Calculations on KSb2Se4 (space group P-1) (wavelength: 780, thickness: 2500, diameter: 30, bias: 5, gap: HSE06, bands: semilocal, hole mobility: 5, permittivity: 16) with a photodiode's simulation (drift-diffusion from r2SCAN+rVV10 and HSE06, with an input set by hand) (remark: with an input set by hand) yield a quantum efficiency η at λ = 780 nm of 0.00 % and a bandwidth × quantum efficiency of 0.00 GHz.